{"formula": "La2PdNiBi2", "sg": "#187", "xc": "DFT (PBEsol)", "lowest zone-centre optic mode frequency (negative when imaginary) [cm⁻¹]": -67.58}
{"formula": "HfVMo2N2", "sg": "Amm2", "xc": "DFT (PBEsol)", "lowest zone-centre optic mode frequency (negative when imaginary) [cm⁻¹]": -61.79}
{"formula": "CoPt7Si2", "sg": "#139", "xc": "MACE-MPA-0 (machine-learned potential)", "lowest zone-centre optic mode frequency (negative when imaginary) [cm⁻¹]": 57.36}
{"formula": "C3H5AuClN", "sg": "#11", "case": "pressurized to 0.5 GPa", "xc": "rVV10", "lowest zone-centre optic mode frequency (negative when imaginary) [cm⁻¹]": 33.68}
{"formula": "Hf5Au", "sg": "#12", "xc": "DFT (PBEsol)", "lowest zone-centre optic mode frequency (negative when imaginary) [cm⁻¹]": 33.24}
{"formula": "Ni5AuIn9", "sg": "#157", "xc": "PET-OMat-S (machine-learned potential)", "lowest zone-centre optic mode frequency (negative when imaginary) [cm⁻¹]": 39.76}
{"formula": "GaCoF6", "sg": "#148", "xc": "DFT (PBEsol)", "lowest zone-centre optic mode frequency (negative when imaginary) [cm⁻¹]": 123.0}
{"formula": "SrIrIn", "sg": "#62", "xc": "MACE-MPA-0 (machine-learned potential)", "lowest zone-centre optic mode frequency (negative when imaginary) [cm⁻¹]": 44.73}